First-principles data

Crystal & System & Functional & Remark & log₁₀ k (k in s⁻¹, from the reactant complex, 400 °C) & log₁₀ k (k in s⁻¹, from the reactant complex, 900 °C) \\
\hline
glassy Ta$_2$O$_5$ & reaction Ta-O + H2O → Ta-OH + H-O of one molecule with one Ta-O bond, at one 2.06 Å bond picked for a low transition state, with the attacked Ta bonded to 5 O, and the leaving O to 2 Ta at an angle of 139° to the bond & transition-state theory on r2SCAN+rVV10 & not checked against measurements; a learned potential made the glass; other bonds change too; the search is unsure in glasses with a metal; includes the molecule's move from another atom, where it may react more easily; the attacked bond doesn't fully break; no tunnelling or back reaction & 10.8 & 11.6 \\